At the HISS level, a pair made of Sc replacing Hf and an O vacancy (Sc_Hf–V_O) in baddeleyite-type HfO2 (at the O site with 4 Hf neighbors (average distance 2.20 Å), spin moment 0 μB in the -1 charge state and 1 μB in the -2 charge state) (remark: the pair isn't bound at some charges; such barriers missed their lab check, and real ones can be far lower) shows a classical capture barrier from the configuration-coordinate curves (electron capture at charge -1) of 0.09 eV.
According to HSE, Os replacing Ti (Os_Ti) in rutile TiO2 (P42/mnm) (overall spin moment 1 μB when the defect charge is +3, 2 μB when it is +2) (remark: depends on the cell's size; the host also self-traps holes; such barriers missed their lab check, and real ones can be far lower) has a classical capture barrier from the configuration-coordinate curves (hole capture at charge +2) of 0.05 eV and a Marcus capture barrier (hole capture at charge +2) of 0.06 eV.
According to r²SCAN, a pair made of Cd replacing Ga and a Ga vacancy (Cd_Ga–V_Ga) in GaN (total magnetic moment 0 μB for q = 0 and 1 μB for q = -1, metastable configuration at q = -1) (remark: the same atoms are lower as another defect; a lower electronic state was found; such barriers missed their lab check, and real ones can be far lower) has a classical capture barrier from the configuration-coordinate curves (electron capture at charge 0) of 0.02 eV, a Marcus capture barrier (electron capture at charge 0) of 0.03 eV, a classical capture barrier from the configuration-coordinate curves (hole capture at charge -1) of 0.17 eV and a Marcus capture barrier (hole capture at charge -1) of 0.06 eV.